## CH3CH(CH3)OH* dissociation to CH3C(CH3)OH* and H* on the Ru(0001) surface with 1.9 preadsorbed EtCp ligands per nm², cell cross-section 1.59 nm^2
optB88-vdW//rev-vdW-DF2 results
remark: the same calculation in rev-vdW-DF2 missed its lab check on clean surfaces' barriers; the clean surface's cell may differ in width
change in transition-state energy from the clean surface, with both energies relative to the gas: 0.27 eV

## reaction Mo((CH3)3CN)2(N(CH3)2)2* + O* → Mo((CH3)3CN)2(CH3NCH2)(N(CH3)2)* + OH* on Mo(110) precovered with 9.1 O per nm², cell cross-section 1.75 nm^2
optB88-vdW//rev-vdW-DF2 results
remark: the same calculation in rev-vdW-DF2 missed its lab check on clean surfaces' barriers; the clean surface's cell may differ in width
change in transition-state energy from the clean surface, with both energies relative to the gas: 2.07 eV